Task: estimate the HSE result for polar orthorhombic (Pca21) HfO2 with N on 3.12% of the anion sites and F on 3.12% of the anion sites (stress-free, Hf32O60N2F2 cell, single domain, axis 1 the long one and 3 along the polarization as counted from fluorite) (remark: not checked against measurements).
Answer: stiffness matrix element C11 383 GPa, stiffness matrix element C22 421 GPa, stiffness matrix element C33 422 GPa, stiffness matrix element C23 136 GPa, stiffness matrix element C13 108 GPa and stiffness matrix element C12 144 GPa

Task: estimate the r2SCAN+rVV10 result for ZrO2 + 9.38 at.% Ni (cation basis), orthorhombic Pbca, antipolar, with 4.69% of O sites empty to balance the dopant charge (no applied stress, one SQS realization with cell contents Zr29Ni3O61).
Answer: volume per cation 33.54 Å3 and spin-only net moment per cell, calculation started from ferromagnetic alignment 6 μ_B

Q: What does rev-vdW-DF2 give for a single O atom bound to the Ru(10-15) slab already carrying 1.8 C2H5C5H4 fragments per nm² (cell cross-section 1.69 nm^2)?
A: The Bader charge on the adsorbate (net) is -0.86 e, the adsorption-induced work function shift Δφ is 0.08 eV and the highest harmonic vibrational frequency of the adsorbate is 539 cm⁻¹.

Q: What does r²SCAN give for an H atom (no metal; nearest O at 2.91 and 3.33 Å; H at 0.747 Å) at an O vacancy holding two H (charge +1; as H2; the missing O was bonded to 1 Ga and 2 Zn; nearest metals Ga at 1.8 Å, Zn at 2.6 Å, Zn at 2.8 Å, In at 3.1 Å and Ga at 3.7 Å) in amorphous InGaZnO4 of low density (4.75 g/cm³) (remark: not checked against measurements; a learned potential made the glass; the structure isn't a minimum in HSE06; this form is never the stable one in HSE06)?
A: The ¹H isotropic hyperfine coupling constant is 3 MHz, the smallest-magnitude principal value of the ¹H hyperfine tensor is 1.4 MHz, the ¹H hyperfine interaction along the principal axis of second-strongest coupling is 2.0 MHz and the largest-magnitude principal value of the ¹H hyperfine tensor is 5.5 MHz.